Calculated properties

- ZrSi7C8 (space group P3m1): RPBE mean electron effective mass 0.34 m_e
- ordered In0.75Ga0.25Se (space group Pm): PET-MAD-S 1.6+D3(BJ) (machine-learned potential) volume 28 Å³/atom
- K3BrI2 (space group P4/mmm): PET-OMAD-S (machine-learned potential) bulk modulus 15 GPa
- ScInCS (space group P3m1): vdW-DF-cx formation energy -0.4 eV/atom